First-principles data

| crystal | symmetry | system | theory | remark | result |
|---|---|---|---|---|---|
| Ti6Sn2O (111) surface | Fm-3m | slab thickness = 14.3 Å | r²SCAN+D3(BJ) | - | E_vac − EF 4.29 eV |
| hexagonal GaTe | P63/mmc | Sn_Te, 1 out of 16 | PBEsol+D3 | doubtful: it includes the strain energy of another functional's geometry | energy of substitution 1.67 eV |